{"compound": "Cs2HfI6", "space_group": "Fm-3m", "method": "PBE0@PBE", "calculated electronic band gap [eV]": 3.94}